Simulation summary

Zr2Pt2Bi in P4/mbm was studied in r²SCAN, where its zirconium 4d occupation number per atom equals 3.0, its E_F-referenced center of mass of the occupied Zr 4d partial DOS equals -3.04 eV, its platinum 5d occupation number per atom equals 8.9, its E_F-referenced center of mass of the occupied Pt 5d partial DOS equals -4.10 eV, its bismuth 6s occupation number per atom equals 1.8 and its E_F-referenced center of mass of the occupied Bi 6s partial DOS equals -11.48 eV.
Within r²SCAN, Mg5Ag2 in Ibam is found to have a silver 4d occupation number per atom of 9.9 and an E_F-referenced center of mass of the occupied Ag 4d partial DOS of -5.43 eV.
Within r²SCAN, Sr4Zn3In in Pmm2 is found to have a zinc 3d occupation number per atom of 10, an E_F-referenced center of mass of the occupied Zn 3d partial DOS of -7.25 eV, an indium 5s occupation number per atom of 1.7, an E_F-referenced center of mass of the occupied In 5s partial DOS of -5.24 eV, an indium 5p occupation number per atom of 3.4 and an E_F-referenced center of mass of the occupied In 5p partial DOS of -1.32 eV.
Within r2SCAN+U, NaCo2(SeO4)2(OH)·H2O in Cm is found to have an oxygen 2p occupation number per atom of 5.0 and a band center ε_2p − E_VBM of occupied O states of -3.57 eV.
Mn2PdTe4 in C2/m was studied in r²SCAN, where its tellurium 5p occupation number per atom equals 4.5 and its E_F-referenced center of mass of the occupied Te 5p partial DOS equals -3.20 eV.
Ba6Rh2Pd in P-31m was studied in r²SCAN, where its barium 5p occupation number per atom equals 6.0, its E_F-referenced center of mass of the occupied Ba 5p partial DOS equals -13.90 eV, its rhodium 4d occupation number per atom equals 9.1, its E_F-referenced center of mass of the occupied Rh 4d partial DOS equals -1.57 eV, its palladium 4d occupation number per atom equals 9.7 and its E_F-referenced center of mass of the occupied Pd 4d partial DOS equals -2.50 eV.
Within r²SCAN, V3C2As in P63/mmc is found to have an arsenic 4p occupation number per atom of 3.6 and an E_F-referenced center of mass of the occupied As 4p partial DOS of -4.42 eV.
Within r²SCAN, c-Zr3N4 in I-43d is found to have a zirconium 4d occupation number per atom of 2.1, a band center ε_4d − E_VBM of occupied Zr states of -3.53 eV, a nitrogen 2p occupation number per atom of 4.1 and a band center ε_2p − E_VBM of occupied N states of -3.05 eV.
VZnSn4 in P4/mcc was studied in r²SCAN, where its vanadium 3d occupation number per atom equals 4.1, its E_F-referenced center of mass of the occupied V 3d partial DOS equals -1.52 eV, its zinc 3d occupation number per atom equals 10, its E_F-referenced center of mass of the occupied Zn 3d partial DOS equals -7.76 eV, its tin 5s occupation number per atom equals 1.6 and its E_F-referenced center of mass of the occupied Sn 5s partial DOS equals -6.96 eV.
La6Mg5In in Cmmm was studied in r²SCAN, where its lanthanum 5d occupation number per atom equals 2.6, its E_F-referenced center of mass of the occupied La 5d partial DOS equals -1.14 eV, its lanthanum 4f occupation number per atom equals 0.1, its E_F-referenced center of mass of the occupied La 4f partial DOS equals -0.67 eV, its indium 5s occupation number per atom equals 1.2 and its E_F-referenced center of mass of the occupied In 5s partial DOS equals -5.33 eV.
Rh4BiSb12 in Im-3 was studied in r²SCAN, where its antimony 5s occupation number per atom equals 1.7, its E_F-referenced center of mass of the occupied Sb 5s partial DOS equals -9.43 eV, its antimony 5p occupation number per atom equals 3.2 and its E_F-referenced center of mass of the occupied Sb 5p partial DOS equals -3.23 eV.
Within r²SCAN, Co3Ni in P63/mmc is found to have a cobalt 3d occupation number per atom of 7.8, an E_F-referenced center of mass of the occupied Co 3d partial DOS of -2.77 eV, a nickel 3d occupation number per atom of 8.8 and an E_F-referenced center of mass of the occupied Ni 3d partial DOS of -2.25 eV.
YScIn2 in Fm-3m was studied in r²SCAN, where its indium 5p occupation number per atom equals 2.3 and its E_F-referenced center of mass of the occupied In 5p partial DOS equals -2.50 eV.
La4MgTi3O12 in P-1 was studied in r2SCAN+U, where its lanthanum 5d occupation number per atom equals 1.2, its band center ε_5d − E_VBM of occupied La states equals -5.42 eV, its lanthanum 4f occupation number per atom equals 0.2, its band center ε_4f − E_VBM of occupied La states equals -4.42 eV, its titanium 3d occupation number per atom equals 2.0 and its band center ε_3d − E_VBM of occupied Ti states equals -4.47 eV.
Sr2Pd3AuZn4 in P-4m2 was studied in r²SCAN, where its palladium 4d occupation number per atom equals 9.7, its E_F-referenced center of mass of the occupied Pd 4d partial DOS equals -3.02 eV, its gold 5d occupation number per atom equals 9.8, its E_F-referenced center of mass of the occupied Au 5d partial DOS equals -4.93 eV, its zinc 3d occupation number per atom equals 10 and its E_F-referenced center of mass of the occupied Zn 3d partial DOS equals -7.39 eV.
CeAc3O6 in R-3 was studied in r2SCAN+U, where its actinium 5f occupation number per atom equals 0.4, its band center ε_5f − E_VBM of occupied Ac states equals -4.05 eV, its oxygen 2p occupation number per atom equals 4.7 and its band center ε_2p − E_VBM of occupied O states equals -4.18 eV.